Simulation summary

- gaseous Rh(CO)⁺, triplet, cation of: carbonylrhodium: ωB97X-D3(BJ) Rh–C separation 1.983 angstrom
- transition state of the gas-phase silylation RhCp(CO)2 + SiH4 → Rh(SiH3)(CO)2 + CpH, S = 0 pathway, step 1 of 2: ωB97X-D3(BJ) scissile Rh–C bond distance 2.25 angstrom, Rh–C Mayer BO (bond cleaved in the reaction) 1.36, scissile H–Si bond distance 1.55 angstrom, H–Si Mayer BO (bond cleaved in the reaction) 0.71, Rh–Si distance (bond formed in the reaction) 2.70 angstrom, Mayer bond order of the new Rh–Si bond made by the reaction 0.34